Within r2SCAN+rVV10, a slab model of the monoclinic Hf₀.₅Zr₀.₅O₂ (010) surface (P21/c, free-standing, 6 cation layers) (cations ordered in alternating Hf and Zr planes, 1 HCl per surface, in-plane cell area 27 Å²) (remark: not checked against measurements) is found to have a γ_surf (mean of both faces, relative to the crystal and free HCl at 0 K) of 0.90 J m-2, a total energy referenced to the bulk monoclinic (P21/c) crystal and isolated HCl molecules at T = 0 K of 247.2 meV per cation and an adsorption energy per HCl relative to the bare film (negative if favorable) of -1.315 eV. Within PBEsol on r2SCAN+rVV10 geometries, a slab model of the monoclinic HfO₂ (1̄01) surface (P21/c, free-standing, 8 cation layers) (each surface carrying 1 added HF per 35 Å²) (remark: not checked against measurements) is found to have a γ_surf (mean of both faces, relative to the crystal and free HF at 0 K) of 0.39 J m-2, a total energy referenced to the bulk monoclinic (P21/c) crystal and isolated HF molecules at T = 0 K of 105.3 meV per cation and an adsorption energy per HF relative to the bare film (negative if favorable) of -2.396 eV. Within r2SCAN+rVV10, a Pbcn ZrO₂ (111) slab in vacuum (5 cation layers) (indexed with a = 5.0 Å, b = 5.6 Å, c = 5.2 Å, no adsorbates) (remark: not checked against measurements; the Pbcn crystal isn't quite a minimum; it may have no barrier to the lower form; only metastable) is found to have a γ_surf (mean of both faces) of 1.53 J m-2, an E − E(bulk monoclinic P21/c) of 604.1 meV per cation, an E_rel with respect to the lowest minimum located for this film of 87 meV per cation and a magnitude of the vacuum potential step across the slab of 0.01 eV. titanium monosilicide (210) in #62 (outer planes as cut: Si2/Si2/Ti2/Ti2 at depths of 0.0/1.6/1.8/2.3 Å, axes: 6.5 × 3.6 × 5.0 Å) was studied in optB88-vdW//rev-vdW-DF2 (remark: not checked against measurements), where its γ_surf (at mid-range chemical potentials) equals 2.06 J m-2. an unsupported (100) thin film of I41/amd anatase TiO₂ with a thickness of 4 metal-atom layers (before adsorption) was studied in one-shot HSE06 on r2SCAN+rVV10 orbitals and geometries (remark: not checked against measurements), where its γ_surf (mean of both faces) equals 0.62 J m-2. an unsupported monoclinic θ-Al₂O₃(100) film (C2/m, 6 cation layers) (indexed using lattice parameters 11.8, 2.9 and 5.6 Å, 2×1 simulation cell, 2 H₂O per 33 Å² added to each of the two surfaces) was studied in one-shot HSE06 on r2SCAN+rVV10 orbitals and geometries (remark: the same calculation in r2SCAN+rVV10 missed its lab check), where its γ_surf (mean of both faces, relative to the crystal and free H2O at 0 K) equals 0.09 J m-2 and its adsorption energy per H₂O relative to the bare film (negative if favorable) equals -0.595 eV. a free-standing (110) film of 5 cation layers cut from cubic (fluorite, Fm-3m) CeO2 (bare) was studied in r2SCAN on r2SCAN+rVV10 geometries (remark: not checked against measurements), where its γ_surf (mean of both faces) equals 1.23 J m-2, its energy relative to the bulk cubic (fluorite, Fm-3m) phase equals 641.6 meV per cation and its magnitude of the vacuum potential step across the slab equals 0.00 eV.